First-principles data

## alpha-V₂Cu₃O₈ (space group No. 2)
r2SCAN meta-GGA results
mean phonon frequency (Cu): 196 cm-1
mean phonon frequency (V): 398 cm-1
mean phonon frequency (O): 444 cm-1

## ilmenite BiAgO₃
r2SCAN + SOC results
remark: The undoped crystal's own electrons and holes change the coefficient by 10 μV/K or more up to 10²¹ per cm³ at 300 K, up to 10²¹ at 600 K and up to 10²¹ at 900 K, and the second set's often at heavier doping and lower temperature too. Those values, of which some even have their sign reversed, hang on the overlap, and on giving electrons and holes the same relaxation time. r2SCAN can close a real gap. HSE06 gives these bands no gap
undoped Seebeck coefficient with scattering by density of states (300 K): -78 μV/K
undoped Seebeck coefficient with scattering by density of states (600 K): -67 μV/K
undoped Seebeck coefficient with scattering by density of states (900 K): -57 μV/K

## barium strontium oxide (Ba₅SrO₆) (space group No. 12)
r2SCAN meta-GGA results
rms displacement at 298 K (O, a): 0.113 Å
rms displacement at 298 K (O, b): 0.113 Å
rms displacement at 298 K (O, c): 0.113 Å

## calcium niobium fluoride (CaNb₂F₁₂) (space group No. 5)
r2SCAN+rVV10 and r2SCAN results
elastic constant (C11): 29.6 GPa
elastic constant (C12): 9.6 GPa
elastic constant (C13): 12.0 GPa
elastic constant (C22): 29.9 GPa
elastic constant (C23): 9.4 GPa
elastic constant (C33): 43.2 GPa